DFT results

Within r2SCAN, monoclinic SrTeF6 (C2/m) is found to have a band-gap shift per unit pressure of -230 meV/GPa, a calculated band-gap deformation potential dE_g/d ln V of 5.24 eV, a calculated volume deformation potential of the minimum direct band gap of 4.49 eV and an inverse volume compressibility of 22.8 GPa. orthorhombic TiO(SO4) (Pnma) was studied in r2SCAN, where its band-gap shift per unit pressure equals 19.4 meV/GPa, its calculated band-gap deformation potential dE_g/d ln V equals -2.03 eV, its calculated volume deformation potential of the minimum direct band gap equals -2.03 eV and its inverse volume compressibility equals 105 GPa. Ba3MnO5 (I4/mcm) was studied in r2SCAN+U, where its band-gap shift per unit pressure equals -4.3 meV/GPa, its calculated band-gap deformation potential dE_g/d ln V equals 0.34 eV, its calculated volume deformation potential of the minimum direct band gap equals 0.51 eV, its logarithmic volume derivative of the magnetic moment equals 0.17 and its inverse volume compressibility equals 78.7 GPa. triclinic GeB2O5 (P1) was studied in r2SCAN+rVV10, where its band-gap shift per unit pressure equals 3.3 meV/GPa, its calculated band-gap deformation potential dE_g/d ln V equals -0.05 eV, its calculated volume deformation potential of the minimum direct band gap equals -1.32 eV and its inverse volume compressibility equals 16.0 GPa. Ba7Bi(BO3)6 (R-3) was studied in r2SCAN, where its band-gap shift per unit pressure equals 6.6 meV/GPa, its calculated band-gap deformation potential dE_g/d ln V equals -0.39 eV, its calculated volume deformation potential of the minimum direct band gap equals -2.09 eV and its inverse volume compressibility equals 59.9 GPa. tetragonal KCoO2 (I-42d) was studied in r2SCAN+U, where its band-gap shift per unit pressure equals -23.5 meV/GPa, its calculated band-gap deformation potential dE_g/d ln V equals 1.36 eV, its calculated volume deformation potential of the minimum direct band gap equals 1.36 eV, its logarithmic volume derivative of the magnetic moment equals 0.07 and its inverse volume compressibility equals 57.8 GPa. Within r2SCAN+rVV10, PdGeS3 (Cmc21) is found to have a band-gap shift per unit pressure of -173 meV/GPa, a calculated band-gap deformation potential dE_g/d ln V of 3.93 eV, a calculated volume deformation potential of the minimum direct band gap of 3.71 eV and an inverse volume compressibility of 22.7 GPa. triclinic C15H22O3 (P1) was studied in r2SCAN+rVV10, where its band-gap shift per unit pressure equals -121 meV/GPa, its calculated band-gap deformation potential dE_g/d ln V equals 1.42 eV, its calculated volume deformation potential of the minimum direct band gap equals 1.49 eV and its inverse volume compressibility equals 11.7 GPa. Within r2SCAN+rVV10, monoclinic Ba5WN5 (C2/m) is found to have a band-gap shift per unit pressure of 13.6 meV/GPa, a calculated band-gap deformation potential dE_g/d ln V of -0.44 eV, a calculated volume deformation potential of the minimum direct band gap of -0.62 eV and an inverse volume compressibility of 32.5 GPa. tetragonal ordered Mg0.25Hg0.5Cd0.25Se (I-42m) was studied in r2SCAN+rVV10, where its band-gap shift per unit pressure equals 42.7 meV/GPa, its calculated band-gap deformation potential dE_g/d ln V equals -2.25 eV, its calculated volume deformation potential of the minimum direct band gap equals -2.25 eV and its inverse volume compressibility equals 52.6 GPa. Within r2SCAN, orthorhombic KHSi2O5 (Pnma) is found to have a band-gap shift per unit pressure of 107 meV/GPa, a calculated band-gap deformation potential dE_g/d ln V of -4.00 eV, a calculated volume deformation potential of the minimum direct band gap of -4.44 eV and an inverse volume compressibility of 37.5 GPa. monoclinic C10H2Ag4O8 (P2_1/c) was studied in r2SCAN+rVV10, where its band-gap shift per unit pressure equals -67.4 meV/GPa, its calculated band-gap deformation potential dE_g/d ln V equals 1.76 eV, its calculated volume deformation potential of the minimum direct band gap equals 0.35 eV and its inverse volume compressibility equals 26.1 GPa. Within r2SCAN+rVV10, monoclinic AgAlTeS (Cc) is found to have a band-gap shift per unit pressure of 62.8 meV/GPa, a calculated band-gap deformation potential dE_g/d ln V of -3.68 eV, a calculated volume deformation potential of the minimum direct band gap of -3.68 eV and an inverse volume compressibility of 58.7 GPa. BaIn2ZrF8 (P2/m) was studied in r2SCAN, where its band-gap shift per unit pressure equals -32.7 meV/GPa, its calculated band-gap deformation potential dE_g/d ln V equals 0.85 eV, its calculated volume deformation potential of the minimum direct band gap equals 0.09 eV and its inverse volume compressibility equals 26.0 GPa. Within r2SCAN, orthorhombic CaGa2S4 (Fddd) is found to have a band-gap shift per unit pressure of -3.8 meV/GPa, a calculated band-gap deformation potential dE_g/d ln V of 0.18 eV, a calculated volume deformation potential of the minimum direct band gap of 0.27 eV and an inverse volume compressibility of 45.7 GPa. Within r2SCAN+U+rVV10, orthorhombic TlMo2O2Cl7 (Pmmn) is found to have a band-gap shift per unit pressure of -77.2 meV/GPa, a calculated band-gap deformation potential dE_g/d ln V of 1.22 eV, a calculated volume deformation potential of the minimum direct band gap of 1.25 eV, a logarithmic volume derivative of the magnetic moment of 0.07 and an inverse volume compressibility of 15.7 GPa.